Simulation summary

Within PBE+D3(BJ), trigonal Ti₃Se₂Te₄ [P3m1, no. 156] (+3% uniaxial strain parallel to [112̄0]) is found to have a near-Fermi-level density of states (DOS, window half-width ≈ 0.2 eV) of 0.442 states/eV per atom, an elastic strain energy of 4.957 meV per atom and a σ_uniaxial (tensile > 0) of 2.383 GPa.